{"formula": "Ca3Mn on amorphous SiO2", "xc": "r²SCAN with HSE06 band edges", "remark": "a learned potential made the glass; doubtful", "ΦBp [eV]": 6.233}
{"formula": "amorphous Al2O3 with a crystalline Ta3WN4 metal gate, with 7 interfacial O atoms per nm²", "xc": "r²SCAN with HSE06 band edges", "remark": "a learned potential made the glass; doubtful", "ΦBp [eV]": 3.016}
{"formula": "amorphous Hf0.9Zn0.1O1.63N0.18 gate dielectric on GaN", "xc": "r²SCAN with hybrid band edges", "remark": "a learned potential made the glass", "valence band offset of GaN with respect to Hf0.9Zn0.1O1.63N0.18 [eV]": 0.615}
{"formula": "largely disordered Zn3Pt on amorphous ZrO2 with 2 O/nm² between them", "xc": "r²SCAN with HSE06 band edges", "remark": "a learned potential made the glass; doubtful", "ΦBp [eV]": 3.652}
{"formula": "amorphous Si0.8Ta0.2O1.28N0.55 on GaN", "xc": "r²SCAN with hybrid band edges", "remark": "a learned potential made the glass", "valence band offset of GaN with respect to Si0.8Ta0.2O1.28N0.55 [eV]": 0.862}
{"formula": "amorphous HfO2 with a crystalline NbAlC2 metal gate", "xc": "r²SCAN with HSE06 band edges", "remark": "a learned potential made the glass; doubtful", "ΦBp [eV]": 4.355}
{"formula": "amorphous Sr0.7Al0.3O0.84N0.21 on 4H-SiC", "xc": "r²SCAN with hybrid band edges", "remark": "a learned potential made the glass", "valence band offset of 4H-SiC with respect to Sr0.7Al0.3O0.84N0.21 [eV]": 0.613}
{"formula": "BaTi on amorphous ZrO2", "xc": "r²SCAN with HSE06 band edges", "remark": "a learned potential made the glass; doubtful", "ΦBp [eV]": 4.355}
{"formula": "amorphous HfO2 with a crystalline Hf3WC4 metal gate", "xc": "r²SCAN with HSE06 band edges", "remark": "a learned potential made the glass; doubtful", "ΦBp [eV]": 3.775}
{"formula": "amorphous TiO2 gate dielectric on GaN (0001)", "xc": "r²SCAN with dielectric-dependent hybrid r²SCAN band edges", "remark": "a learned potential made the glass; this method failed its lab check", "valence band offset of GaN with respect to TiO2 [eV]": 0.93, "barrier from the valence band of GaN to the conduction band of TiO2 [eV]": 3.97, "measured": "the interface of GaN with TiO2: valence band offset = 0.09 eV (GaN's edge is the higher, oxidised Ti film, XPS)"}
{"formula": "amorphous ZrO2 with a crystalline W3Ni metal gate", "xc": "r²SCAN with HSE06 band edges", "remark": "a learned potential made the glass; doubtful", "ΦBp [eV]": 3.863}
{"formula": "crystalline IrNb on amorphous Al2O3 with 7 O/nm² between them", "xc": "r²SCAN with HSE06 band edges", "remark": "a learned potential made the glass; doubtful", "ΦBp [eV]": 3.74}
{"formula": "amorphous Ta0.8Y0.2O1.4N0.6 on GaN", "xc": "r²SCAN with hybrid band edges", "remark": "a learned potential made the glass", "valence band offset of GaN with respect to Ta0.8Y0.2O1.4N0.6 [eV]": 0.252}
{"formula": "amorphous Al2O3 with a largely disordered CdNi metal gate, with 2 interfacial O atoms per nm²", "xc": "r²SCAN with HSE06 band edges", "remark": "a learned potential made the glass; doubtful", "ΦBp [eV]": 3.987}
{"formula": "amorphous Al2O3 with a crystalline IrRu metal gate, with 4.5 interfacial O atoms per nm²", "xc": "r²SCAN with HSE06 band edges", "remark": "a learned potential made the glass; doubtful", "ΦBp [eV]": 2.679}
{"formula": "amorphous Al2O3 with a crystalline V3Sc metal gate", "xc": "r²SCAN with HSE06 band edges", "remark": "a learned potential made the glass; doubtful", "ΦBp [eV]": 4.919}